Simulation summary

Co₂₀Ni₃B₆ in Fm3̄m, (111) facet by r2SCAN -> surface formation energy 2.44 J m-2
Hf₂Nb₂Mn₆GaAl in P3m1, (011̄2) facet by r2SCAN -> surface formation energy 2.29 J m-2